Calculated properties

P_i in amorphous Ti$_{37}$Al$_{27}$C$_{36}$ (initial guess: largest voids, structure relaxed, mean across sites) was studied in RPBE on r²SCAN geometries (remark: the same calculation in r2SCAN missed its lab check; a learned potential made the glass; single hops understate the barrier to diffusion), where its E$_m$ of the easiest single hop equals 0.97 eV and its E$_{sol}$ at the saddle point of the easiest hop, referenced to bulk P equals 0.53 eV. Within HSE06 on r²SCAN+rVV10 geometries, NaCl-type AlN with Lu substituting 16.7% of the cations (unstressed, disorder represented by a single Al$_{40}$Lu$_8$N$_{48}$ quasirandom cell) (remark: this method missed its lab check) is found to have a calculated E$_g$ (counting any defect levels) of 3.30 eV. the formation of the RuCl₂⁺/Br⁻ ion pair in electron collisions with free RuCl₂Br molecules was studied in CCSD(T)//ωB97X-D3(BJ) (remark: not checked against measurements), where its thermochemical onset at 0 K equals 8.40 eV. Within HSE06 on r²SCAN+rVV10 geometries, a free-standing (001) slab of polar orthorhombic (Pca21) HfO$_2$ with 3 cation layers (P ∥ c, OH⁻(ads) on the P+ face and H⁺(ads) on the P− face, 1 of each per 26 Å² cell) (remark: not checked against measurements; sensitive to the arrangement of H) is found to have an electron potential energy in vacuum outside the positive polar surface minus that outside the negative one of -0.26 eV and an ionisation energy change ΔIE from the bare film (bulk band-edge reference, two-face average) of -0.58 eV. An O atom (bonded to 2 In, 1 Ga and 1 Zn; 3.82 Å from the defect) at an O vacancy holding one H (charge +1; as H on metal; the missing O was bonded to 1 In and 2 Ga; nearest metals Ga at 1.8 Å, In at 2.2 Å, Ga at 2.9 Å, Ga at 3.4 Å and Ga at 3.6 Å) in In-Ga-Zn oxide (amorphous, 2:3:1 metal atomic ratio) was studied in r²SCAN (remark: not checked against measurements; a learned potential made the glass; includes a lasting rearrangement of the glass; without the cell's charged background, about 0.2 eV higher per unit of positive charge; with the core hole its sign may differ), where its O 1s binding energy shift without final-state effects, relative to the O average in the defect-free film equals -0.15 eV and its ΔE$_B$(O 1s, initial state) with respect to the same site in the defect-free cell equals -0.17 eV. Within rev-vdW-DF2, CH$_3$CHCH$_2$/ε-TaN(10$\bar{1}$1) (N-terminated surface) is found to have a ΔE$_{ZPE}$,ads of 0.01 eV, a net adsorbate charge (Bader partitioning of the electron density) of -0.80 e, an adsorbate-induced work function change, one adsorbate per 1.12 nm² of -0.40 eV and a largest harmonic frequency of the adsorbed species of 3029 1/cm. Co/Si-terminated CoSi(100) with one Co atom 3.0 Å below the surface replaced by W was studied in RPBE on rescaled rev-vdW-DF2 geometries (remark: the same calculation in rev-vdW-DF2 missed its lab check on pure metals; the clean slab may be magnetic), where its E$_f$(W_Co) vs. solid W and FM bulk Co equals 2.07 eV. Within HSE06 on r²SCAN geometries, an O atom (bonded to 1 In and 2 Ga at 1.85 to 2.16 Å) in InGaZnO$_4$ with an amorphous structure (pristine, quenched model 1) (remark: such values missed their lab check; a learned potential made the glass) is found to have a C_Q (e²qQ/h) of ¹⁷O of 5.35 MHz. Within optB88-vdW//rev-vdW-DF2, the reaction Ru(C6H6)(chd)* → Ru(cyclo[CH2CHCHCHCHCH])(C6H6)* + H* on Ru(0001) precovered with 7.5 H per nm² (1.59 nm² cell, chd: 1,3-cyclohexadiene) (remark: the same calculation in rev-vdW-DF2 missed its lab check on clean surfaces' barriers; any barrier to entering the layer is left out) is found to have an energy of the activated complex relative to the reactant in the gas phase of -0.40 eV. Within one-shot HSE06 on r²SCAN+rVV10 orbitals and geometries, a free-standing (100) film of 8 cation layers cut from tetragonal (P42/nmc) ZrO2 (indexed on a 3.6 × 3.6 × 5.2 Å cell, 2×1 cell, bare) (remark: not checked against measurements; the film left that phase as it relaxed, and what it became depends on the search; the k-mesh can miss a band edge) is found to have a two-surface average ionization energy (IE) of 6.75 eV, an electron affinity χ (two-surface average) of 1.55 eV and a calculated E$_g$ (counting any surface states) of 5.20 eV. Within RPBE//rev-vdW-DF2, Mo(CO)₆ adsorbed on O-precovered Mo(110) with 11.4 O atoms per nm² (1.75 nm² cell) (remark: the same calculation in rev-vdW-DF2 missed its lab check on clean surfaces; the layer rearranges into a higher form than its reference, and a lower one may exist; the layer has a lower arrangement that the search missed) is found to have an adsorption energy, with more negative values meaning stronger binding of 1.69 eV and a shift in adsorption energy vs. the clean surface (positive if weaker) of 3.74 eV. A Zn atom (bonded to 4 O; 3.94 Å from the defect) at an O vacancy holding two H (charge 0; as two H on metals; the missing O was bonded to 1 In, 1 Ga and 2 Zn; nearest metals Ga at 1.9 Å, Zn at 2.1 Å, Zn at 2.1 Å, In at 2.4 Å and Zn at 3.3 Å) in In-Ga-Zn oxide (amorphous, 2:1:3 metal atomic ratio) was studied in r²SCAN (remark: such values missed their lab check; a learned potential made the glass), where its ⁶⁷Zn C_Q equals 28.7 MHz and its EFG asymmetry parameter η equals 0.78. The coherent twin boundary with (111) as the twin plane in SiC [F$\bar{4}$3m] (rotational twin, n-type, carrier concentration 2×10^20 cm^-3) was studied in PBEsol on r²SCAN geometries (remark: not checked against measurements), where its planar fault energy equals -6.5 mJ/m². ZrO$_2$ (polar orthorhombic Pca2₁) doped with Sb on 18.8% of the cation sublattice and charge-balanced by vacancies on 4.69% of O sites (unstressed, disorder represented by a single Zr$_{26}$Sb$_6$O$_{61}$ quasirandom cell) was studied in r²SCAN+rVV10, where its effective coordination number of antimony equals 4.3, its mean Sb bond length equals 2.117 angstrom, its effective coordination number of zirconium equals 6.4, its mean Zr bond length equals 2.136 angstrom, its effective coordination number of oxygen equals 3.2 and its mean O bond length equals 2.135 angstrom. *CHC(C)OH → *CHC(C)O + *H over Cu(111) was studied in harmonic transition-state theory on optB88-vdW//rev-vdW-DF2 (remark: the same calculation in rev-vdW-DF2 missed its lab check on barriers), where its log10 of the forward rate constant in s⁻¹ at 200 °C equals -2.4, its log10 of the forward rate constant in s⁻¹ at 300 °C equals 0.4, its log10 of the forward rate constant in s⁻¹ at 400 °C equals 2.4 and its base-10 logarithm of the per-site reverse rate constant in s⁻¹ at 300 °C and unit coverages equals 5.3. Within optB88-vdW//rev-vdW-DF2, cyclic CH(CH$_2$CH$_3$)CH$_2$CH$_2$CH$_2$CH$_2$ adsorbed on Si-terminated NiSi$_2$(111) (remark: the same calculation in rev-vdW-DF2 missed its lab check on binding energies) is found to have an adsorption Gibbs free energy ΔG$_{ads}$(T, p) at T = 200 °C and p = 10 Pa, harmonic approximation of 0.58 eV, an adsorption Gibbs free energy ΔG$_{ads}$(T, p) at T = 300 °C and p = 10 Pa, harmonic approximation of 0.83 eV and an adsorption Gibbs free energy ΔG$_{ads}$(T, p) at T = 400 °C and p = 10 Pa, harmonic approximation of 1.08 eV. Within HSE06 on r²SCAN+rVV10 geometries, polar orthorhombic (Pca21) ZrO2 with Nd on 6.25% of the cation sites and compensating vacancies on 1.56% of the O sites ((001) film at +2% biaxial strain, one quasi-random Zr30Nd2O63 cell) (remark: not checked against measurements; 4f levels left out) is found to have a calculated E$_g$ (counting any defect levels) of 4.79 eV. Within rev-vdW-DF2, SiI$_3$OC(CH$_3$)(CHC(CH$_3$)(O))(a) fragmentation to acac(a) + SiI$_3$(a) on (011)-oriented PtSi with a terminating layer of Si (axes chosen so that b < a < c) (acac: acetylacetonate) (remark: not checked against measurements; a lower, chelated state may have been missed; a pose with a barely broken bond is lower) is found to have an energy change of the surface reaction, each species adsorbed on its own of -0.28 eV. the surface reaction CH$_3$CH$_2$CH$_2$CH$_3$_ads → CH$_3$CH$_2$CH$_2$CH$_2$_ads + H_ads on RhAl(110), Al/Rh termination was studied in RPBE//rev-vdW-DF2 (remark: not checked against measurements), where its energy change of the surface reaction, each species adsorbed on its own equals 0.52 eV. Within binary-encounter-Bethe (BEB) theory on Hartree-Fock orbitals with an ωB97M-V threshold, gaseous RhH(OAc)2 (name: bis(acetato)hydridorhodium) (remark: not checked against measurements; Hartree-Fock's electronic state may differ from DFT's) is found to have a Maxwellian-averaged ionization rate coefficient at an electron temperature of 2 eV of 2.1e-16 m³/s, a Maxwellian-averaged ionization rate coefficient at an electron temperature of 3 eV of 2e-15 m³/s, a Maxwellian-averaged ionization rate coefficient at an electron temperature of 5 eV of 1.6e-14 m³/s and a Maxwellian-averaged ionization rate coefficient at an electron temperature of 10 eV of 1e-13 m³/s. A Ru atom (bonded to 12 Ru at 2.64 to 2.71 Å; 4.2 Å into the electrode from the electrode's outer plane) in a stack of Ru(0001)/a-HfO$_2$/Ru(0001) was studied in PBEsol ΔSCF on r²SCAN geometries (remark: atoms' shifts narrowly missed their lab check; one small model of the interface; the stack has a lower, rebuilt form), where its ΔBE (Ru 3d, Fermi-referenced solid minus vacuum-referenced RuO$_4$ gas) equals -14.58 eV, its shift in Ru 3d binding energy from its average over the electrode's interior ruthenium atoms equals 0.00 eV, its Ru 3d core-level shift in the initial-state approximation, referenced to the mean line inside the electrode equals 0.00 eV and its final-state (screening) contribution to the Ru 3d binding-energy shift, referenced to the electrode-interior average equals 0.00 eV. Within rev-vdW-DF2, the reaction Rh(Cp)* + H* → Rh* + CpH* on Rh(211) (remark: this method puts whole depositions too far uphill) is found to have an energy change of the surface reaction, each species adsorbed on its own of 0.42 eV. Within r²SCAN+rVV10, monoclinic (P21/c) Hf$_{0.5}$Zr$_{0.5}$O$_2$ with La on 3.12% and Sc on 3.12% of cation sites and compensating vacancies on 1.56% of O sites (unstressed, disorder represented by a single Hf$_{15}$Zr$_{15}$LaScO$_{63}$ quasirandom cell) is found to have an effective coordination number of lanthanum of 5.8, a mean La bond length of 2.363 angstrom, an effective coordination number of hafnium of 6.6, a mean Hf bond length of 2.124 angstrom, an effective coordination number of zirconium of 6.6 and a mean Zr bond length of 2.139 angstrom. Within rev-vdW-DF2, gaseous Zr(C8H13O3)4 (C8H13O3 has SMILES CC([O-])=CC(=O)OC(C)(C)C) (from the crystal with space group I41/a, 2 formula units per primitive cell) is found to have a dipole moment μ of 0.00 D, a minimum harmonic wave number of 5 1/cm and an average Zr-O bond distance of 2.201 angstrom. the CH$_3$CH$_2$CH$_2$CH$_3$/Ir(111) adsorption system was studied in rev-vdW-DF2 (remark: this method missed its lab check on binding energies), where its adsorption Gibbs free energy ΔG$_{ads}$(T, p) at T = 200 °C and p = 10 Pa, harmonic approximation equals 0.59 eV, its adsorption Gibbs free energy ΔG$_{ads}$(T, p) at T = 300 °C and p = 10 Pa, harmonic approximation equals 0.82 eV and its adsorption Gibbs free energy ΔG$_{ads}$(T, p) at T = 400 °C and p = 10 Pa, harmonic approximation equals 1.05 eV. Within r²SCAN+rVV10, O/diamond(100), coverage 1.0 O nm⁻², adsorbed on the clean 2×1 reconstruction with symmetric dimers (simulation cell with a 1.01 nm² cross-section parallel to the surface) (remark: from a provisional projection; r2SCAN+rVV10's magnetism here may be an artefact) is found to have an O-C ICOHP (avg.), added O attached to 2 C of -10.51 eV and an ICOBI bond index of the O–C bonds, averaged over added O with C coordination number 2 of 0.94. Within PBE0-D3(BJ)//ωB97X-D3(BJ), the gas-phase dissociative ionization e⁻ + Sn(allyl)Me3 → Sn(allyl)Me2 + CH3⁺ + 2 e⁻ (remark: not checked against measurements) is found to have a thermochemical onset at 0 K of 12.82 eV. Within r²SCAN, an O atom (bonded to 2 Ga and 1 Zn; 3.30 Å from the defect) at an O vacancy holding two H (charge 0; as two H on metals; the missing O was bonded to 2 Ga and 1 Zn; nearest metals Ga at 1.8 Å, Zn at 1.9 Å, Ga at 2.2 Å, Zn at 3.2 Å and Ga at 3.2 Å) in a-Ga-Zn-O (cation ratio Ga:Zn = 1:1) (remark: not checked against measurements; a learned potential made the glass; with the core hole its sign may differ) is found to have an O 1s binding energy shift without final-state effects, relative to the O average in the defect-free film of -0.74 eV and a ΔE$_B$(O 1s, initial state) with respect to the same site in the defect-free cell of -0.47 eV. Y- and Nb-codoped o-ZrO$_2$ (Pca2₁), Y at 6.25% and Nb at 6.25% of the cation sublattice (unstressed, disorder represented by a single Zr$_{28}$Y$_2$Nb$_2$O$_{64}$ quasirandom cell) was studied in r²SCAN+rVV10, where its cell volume per cation equals 34.04 Å³ and its mean anion polar displacement (fluorite reference) equals 0.286 angstrom. a single Mo adatom on Co(0001) with W in a quarter of its top layer was studied in r²SCAN+rVV10 (remark: this method missed its lab check on metal adatoms; the added element's arrangement is assumed), where its adatom adsorption energy E$_{ads}$ (gas-phase atom as zero, negative if bound) equals -4.068 eV. Within LAK on r²SCAN+rVV10 geometries, 2H-WS2 (P63/mmc) with V on 4.17% of the W sites (7.7×10²⁰ cm⁻³) (bulk layered crystal, periodic array of neutral dopants, at the undoped r2SCAN+rVV10 lattice, no spin-orbit coupling) (remark: the same calculation in HSE06 missed its lab check) is found to have a calculated host band gap change from the same number of free holes alone (jellium countercharge, no dopant atoms) of 0.003 eV, an optical mass of the pristine host at the same hole density with compensating jellium of 0.777 m_e and a ħω_p (unscreened, undoped host with jellium background, equal hole density) of 1.17 eV. Mg on Hf's site next to a vacancy of O in HfZrO4 [Pc] (polar orthorhombic phase, Hf and Zr in alternate (001) planes, charge -2, on the O site with 2 Hf at 2.13 to 2.25 Å and 2 Zr at 2.13 to 2.26 Å, atom: O with 2 Zr at 2.06 to 2.22 Å, 1 Hf at 2.21 Å and 1 Mg at 2.22 Å, 2.2 Å from the defect) was studied in r²SCAN (remark: the vacancy's electrons may be shared out unevenly), where its ground-state partial charge on oxygen from Bader analysis equals -1.39 e and its O Bader charge variation ΔQ with respect to the perfect lattice equals -0.05 e.